Simulation summary

compound, system, method, remark, ground-state F partial charge from intrinsic atomic orbitals [e]
nitrided Si(001)/SiO2 stack, added F atom (bonded to 1 Si at 1.62 Å; 1.0 Å into the Si from the interface) at a regular Si-Si bond with added F (charge -1; 1.2 Å into the Si from the interface) in a stack, hybrid DFT (HSE06), one small model of the interface; atoms move off their sites, -0.55